DFT results

| crystal | space group | theory | magnetization M [μB/atom] |
|---|---|---|---|
| orthorhombic IrNi₃ | No. 62 | r²SCAN | 0.67 |
| BiSc4Te3 | P-6m2 | r²SCAN+rVV10 | 0.00 |